Simulation summary

Crystal; Space group; Case; Method; Result
CaNi2O4; I41/amd; -; r2SCAN + spin-orbit coupling; spin contribution to the magnetization 0.29 T
CoMnO4; P2/m; -; r2SCAN+U+rVV10; "E_above_hull 146 meV/atom; theoretical density 4.82 g/cm^3"
Ba2PdAu; P4/mmm; -; DFT (r2SCAN); density of electronic states at ε_F 0.52 per eV per atom
FrRb4Au5; P4/mmm; -; DFT (r2SCAN); "effective mass of electrons in the (001) plane 0.24 m_e; effective electron mass in the c direction 0.31 m_e"
Si3PH9; P21/c; -; r2SCAN+rVV10; energy spacing of the two uppermost valence bands 0.00 eV
KNaLi2(SO4)2; P212121; -; hybrid DFT (HSE06); calculated band gap 7.34 eV
YScW2N6; C2/c; -; DFT (r2SCAN); "electron effective mass m_n* (density of states) 2.2 m_e; effective density of states in the conduction band at room temperature 8.2e+19 cm⁻³; E_CB2 − E_CB1 0.53 eV; effective mass (holes) 1.1 m_e; m*_DOS,h 1.7 m_e; effective density of states for holes at room temperature 5.3e+19 cm⁻³"
Sc2ZnGa3; P3m1; -; DFT (r2SCAN); "reflection dip wavelength λ_dip 420 nm; reflectivity at the dip 49 %"
RbHTe; Amm2; -; r2SCAN+rVV10; "principal EFG component V_zz at the H site 3.04 ×10²¹ V/m²; quadrupole asymmetry parameter for hydrogen 0.01; absolute value of eQV_zz/h at the hydrogen nucleus 0.210 MHz; highest H NQR frequency 0.158 MHz; principal EFG component V_zz at the Te site 86.8 ×10²¹ V/m²; quadrupole asymmetry parameter for tellurium 0.00"
Sc4Ru3Sn; R-3m; 119Sn Mössbauer spectroscopy; DFT (r2SCAN); "isomer shift (IS) at the Sn site relative to CaSnO3 or SnO2 1.69 mm/s; nuclear quadrupole splitting of Sn 0.07 mm/s; principal EFG component V_zz at the Sn site -0.86 ×10²¹ V/m²; quadrupole asymmetry parameter for tin 0.00"
Sc3HfSi8; Pmm2; -; DFT (r2SCAN); "reflection dip wavelength λ_dip 450 nm; reflectivity at the dip 48 %"
Pd4CuAu; P4/mmm; -; DFT (r2SCAN); mean imaginary part of the interband dielectric function from 800 to 2500 nm 41
C12H8O4; P-1; -; r2SCAN+rVV10 shifted to the HSE06 gap; "index of refraction at 589 nm along a principal axis tilted 28° from a 1.53; RI at 589 nm (vibration direction 31° from b) 2.07; n at 589 nm along the indicatrix axis 24° from the crystallographic c axis 2.44"
Mg8Pd2Al; C2/m; -; DFT (r2SCAN); atomic volume 20.6 Å³/atom
Ca2CdSb2; Pnma; -; r2SCAN+rVV10; "elastic tensor component C11 42.0 GPa; elastic tensor component C12 25.2 GPa; elastic tensor component C13 16.6 GPa; elastic tensor component C22 99.7 GPa; elastic tensor component C23 35.1 GPa; elastic tensor component C33 77.7 GPa"
Sr3MgAl8; R3m; -; DFT (r2SCAN); resistivity–mean free path product along the worst axis 16.3 ×10⁻¹⁶ Ω m²